Simulation summary

cubic Rb2PbCl6(100) on top of cubic Cs2SnCl6(100), coincidence cell 3 / r2SCAN+rVV10 with HSE06 band edges / valence offset (film less substrate): 0.0505 eV / conduction offset (film less substrate): -1.59 eV
F-43m BN(110) on P21/c SrNb2O6(010) / r2SCAN+rVV10 with HSE06 band edges / valence offset (film less substrate): 1.62 eV / conduction offset (film less substrate): 2.90 eV
cubic PbSe(100) on top of cubic LaN(100) / r2SCAN+rVV10 with HSE06 band edges / valence offset (film less substrate): 0.367 eV / conduction offset (film less substrate): 0.0357 eV
trigonal SrMg2N2(0001) on top of scheelite-type ZrGeO4(112) / r2SCAN+rVV10 with HSE06 band edges / valence offset (film less substrate): 2.52 eV / conduction offset (film less substrate): -0.352 eV
hexagonal Si3N4(10-10) on top of cubic SiGe(110) / r2SCAN+rVV10 with HSE06 band edges / valence offset (film less substrate): -2.05 eV / conduction offset (film less substrate): 2.74 eV
P-3m1 CaI2(0001) on P63/mmc WS2(0001) / r2SCAN+rVV10 with HSE06 band edges / valence offset (film less substrate): -1.36 eV / conduction offset (film less substrate): 1.41 eV
tetragonal ZnGeAs2(110) on top of cubic GaAs(110) / r2SCAN+rVV10 with HSE06 band edges / valence offset (film less substrate): 0.0882 eV / conduction offset (film less substrate): -0.196 eV
I-42d CuInTe2(103) on P-3m1 MgO2H2(0001) / r2SCAN+rVV10 with HSE06 band edges / valence offset (film less substrate): 0.552 eV / conduction offset (film less substrate): -5.16 eV
cubic CsCl(110) on top of cubic La2O3(110) / r2SCAN+rVV10 with HSE06 band edges / valence offset (film less substrate): -1.07 eV / conduction offset (film less substrate): 0.608 eV
Fm-3m NaCl(100) on Pnma YScO3(001), fit 2 / r2SCAN+rVV10 with HSE06 band edges / valence offset (film less substrate): -2.07 eV / conduction offset (film less substrate): -1.69 eV
Fm-3m KF(100) on Pnma SrCO3(101) / r2SCAN+rVV10 with HSE06 band edges / valence offset (film less substrate): -1.67 eV / conduction offset (film less substrate): 0.330 eV
thortveitite-type Lu2Si2O7(010) on top of monoclinic Y2Si2O7(010), coincidence cell 2 / r2SCAN+rVV10 with HSE06 band edges / valence offset (film less substrate): -0.0953 eV / conduction offset (film less substrate): 0.0119 eV